Computed values

monoclinic InGaZnO$_{4}$ in P2/m, monoclinic, W-on-Ga substitution, cations ordered, energetically most favourable configuration at each charge by DD-r2SCAN (remark: the supercell may bias an open shell's anisotropy; not checked against measurements) -> slope of defect formation energy vs. (001) biaxial tensile strain, charge state +2, Fermi level at VBM 72 meV/%, strain sensitivity of the charged-state formation energy at the VBM, q = +2, uniaxial tensile stress along [100], signed per unit tensile strain 15 meV/%
low quartz (SiO$_{2}$), interstitial Cu, lowest-energy structure taken separately for each charge by r2SCAN (remark: the supercell may bias an open shell's anisotropy; not checked against measurements) -> slope of defect formation energy vs. (001) biaxial tensile strain, charge state +2, Fermi level at VBM -21 meV/%, dE_f/dε for uniaxial stress ∥ [100] (ε > 0 in tension, q = +2, E$_{F}$ = E$_{VBM}$, min. over orientations) -28 meV/%, max ∂E$_{form}$/∂ε for [100] uniaxial stress, tension positive, maximum taken over orientations, charge state q = +2, ε$_{F}$ = VBM 24 meV/%
baddeleyite-type HfO$_{2}$, interstitial Ag, lowest-energy structure taken separately for each charge by r2SCAN (remark: the supercell may bias an open shell's anisotropy; not checked against measurements) -> slope of defect formation energy vs. (001) biaxial tensile strain, charge state +2, Fermi level at VBM -173 meV/%, strain sensitivity of the charged-state formation energy at the VBM, q = +2, uniaxial tensile stress along [100], signed per unit tensile strain -43 meV/%
MgO, Tc-on-Mg substitution, lowest-energy structure taken separately for each charge by HSE06 (remark: the supercell may bias an open shell's anisotropy; not checked against measurements) -> lowest (most negative or least positive) strain derivative of the formation energy among defect orientations, (001) biaxial tension, q = 0 -50 meV/%, (dE_f/dε_∥)_max over orientations, (001) biaxial strain, tension positive, q = 0 -20 meV/%, lowest slope of formation energy vs. tensile strain among defect orientations, uniaxial stress along [110], charge 0 -24 meV/%, highest slope of formation energy vs. tensile strain among defect orientations, uniaxial stress along [110], charge 0 -10 meV/%
theta-Al$_{2}$O$_{3}$, vacancy–F complex (V$_\text{Al}$–F$_\text{O}$), lowest-energy structure taken separately for each charge by HSE06 (remark: the supercell may bias an open shell's anisotropy; not checked against measurements) -> slope of defect formation energy vs. (001) biaxial tensile strain, charge state -1, Fermi level at VBM 186 meV/%, strain sensitivity of the charged-state formation energy at the VBM, q = -1, uniaxial tensile stress along [100], signed per unit tensile strain 6 meV/%
beta-Ga$_{2}$O$_{3}$, interstitial N, lowest-energy structure taken separately for each charge by DD-r2SCAN (remark: the supercell may bias an open shell's anisotropy; not checked against measurements) -> slope of defect formation energy vs. (001) biaxial tensile strain, charge state +1, Fermi level at VBM -68 meV/%, strain sensitivity of the charged-state formation energy at the VBM, q = +1, uniaxial tensile stress along [100], signed per unit tensile strain -12 meV/%
c-In$_{2}$O$_{3}$, Y-on-In substitution, lowest-energy structure taken separately for each charge by HSEsol (remark: the supercell may bias an open shell's anisotropy; not checked against measurements) -> minimum dE_f/dε over defect orientations for biaxial tensile strain in the (001) plane, q = +1, E$_{F}$ at the VBM -102 meV/%, upper bound over defect orientations of the formation energy change per unit tensile biaxial strain in the (001) plane, charge +1, Fermi level at VBM -2 meV/%, dE_f/dε for uniaxial stress ∥ [110] (ε > 0 in tension, q = +1, E$_{F}$ = E$_{VBM}$, min. over orientations) -39 meV/%, max ∂E$_{form}$/∂ε for [110] uniaxial stress, tension positive, maximum taken over orientations, charge state q = +1, ε$_{F}$ = VBM 38 meV/%
beta-Si$_{3}$N$_{4}$, B-on-Si substitution, lowest-energy structure taken separately for each charge by r2SCAN (remark: the supercell may bias an open shell's anisotropy; not checked against measurements) -> biaxial strain coefficient of the formation energy, (001) plane, tensile strain positive, charge state q = 0 102 meV/%, lowest slope of formation energy vs. tensile strain among defect orientations, uniaxial stress along [100], charge 0 20 meV/%, highest slope of formation energy vs. tensile strain among defect orientations, uniaxial stress along [100], charge 0 36 meV/%